crystal & symmetry & system & functional & result \\
\hline
Fe$_{4}$Zn & R$\bar{3}$m, No. 166 & (10$\bar{1}$4) surface & r²SCAN & surface energy per unit area 2.12 J/m^2 \\
Al$_{3}$Ho$_{2}$Si$_{2}$ & C2/m, No. 12 & - & r²SCAN & density 5.93 g/cc; E$_{hull}$ (compound itself excluded from the hull) -7 meV/atom; density of states at the Fermi level 0.27 per eV per atom \\